Compound & Symmetry & Functional & Difference between the lowest direct and fundamental band gaps (E_dir − Eg) in DD-r2SCANH [eV] \\
\hline
monoclinic LuZrO3F & P21, monoclinic & DD-r2SCANH with spin-orbit coupling & 0.13 \\
YPO4 & I41/a & DD-r2SCANH with spin-orbit coupling & 0.04 \\
cubic RbPaS3 & Pm-3m, cubic & DD-r2SCANH with spin-orbit coupling & 0.00 \\
needle-like SrHfSe3 & Pnma & DD-r2SCANH with spin-orbit coupling & 0.00 \\